Calculated properties

gaseous VCl3(NHtBu)⁺, cation of: (tert-butylamido)trichlorovanadium | ωB97M-V//ωB97X-D3(BJ) (remark: the ion is at best metastable) | 2S+1 (ground state): 1